4H-silicon carbide, gold dopant on a silicon site (Au_Si), substitutional site 2b, coordination number 4 with C ligands, mean bond length at the site 1.89 Å
functional: HSE06 hybrid DFT
dNN(Au–C) at q = -1: 2.11 Å
displacement of Au from the lattice site in charge state -1: 0.06 Å
dNN(Au–C) at q = -2: 2.13 Å
displacement of Au from the lattice site in charge state -2: 0.02 Å
dNN(Au–C) at q = -3: 2.15 Å
displacement of Au from the lattice site in charge state -3: 0.02 Å